First-principles data

According to LDA, tetragonal TiCo2Pt in P4/mmm has a net moment of 0.0 μB/atom.